We ran DFT-r2SCAN on Cu3Ag [C2/m] and found that its K0 is 142 GPa. When V6CoPt [No. 200] is calculated with DFT-r2SCAN, the K0 is 223 GPa.